Calculated properties

Q: What does r²SCAN on r²SCAN+rVV10 geometries give for one Xe atom in SiBCN (amorphous, 8 at% H, model formula Si28B24N54C8H10) (at one cell's bottleneck, in a ring of 4 Si, 4 B, 2 C and 6 N atoms, centred 1.2 Å from the nearest atom of the undisturbed glass, closest contact Xe to H 2.65 Å) (remark: not checked against measurements; the glass is a bond-switching model; bonds of the glass change)?
A: The permeation barrier (highest point on the lowest-barrier path through the glass, relative to the free gas) is 3.77 eV and the diffusion barrier (highest point on the lowest-barrier path through the glass, relative to the lowest-energy site) is 3.90 eV.

Q: What does r²SCAN give for the complex formed by an As vacancy defect and Zn substituting for Ga in zinc-blende GaAs in F-43m, No. 216 (ground-state structure at each charge state q)?
A: The (+2/0) CTL above the VBM is 0.05 eV, the pressure coefficient of the (+2/0) transition level relative to the valence band maximum is -94 meV/GPa and the ∂(E_CBM − ε(+2/0))/∂P is 205 meV/GPa.

Task: estimate the harmonic transition-state theory on rev-vdW-DF2 result for the surface reaction SiHCl3* → SiHCl2* + Cl* on silicon-terminated Mo3Si(110) precovered with 3.7 N(CH3)2/nm² (1.35 nm² of surface per periodic cell) (remark: this method missed its lab check on clean surfaces' barriers; the barrier may be too high, as the path starts above the reactants' lowest state; the search may have missed a lower arrangement of the layer; a lower path may have been missed; DFT didn't follow the whole path).
Answer: log10 k_fwd (s⁻¹) at 200 °C -0.8, log10 k_fwd (s⁻¹) at 300 °C 1.3, log10 k_fwd (s⁻¹) at 400 °C 2.8 and log₁₀ of the reaction probability per gas-surface collision at 300 °C, without blocking by the layer -12.0

Task: estimate the RPBE//rev-vdW-DF2 result for the reaction (Cp)* → cyclo[CCHCHCHCH]* + H* on Si-terminated PtSi(011) (axes b < a < c) precovered with 15.8 Si per nm² (1.58 nm² of surface per periodic cell) (remark: the surface itself rearranges; the layer rearranges into a lower form than its reference; an adsorbed state may be short-lived; the search may have missed a lower arrangement of the layer).
Answer: activation barrier for the back reaction starting from separately adsorbed products 1.49 eV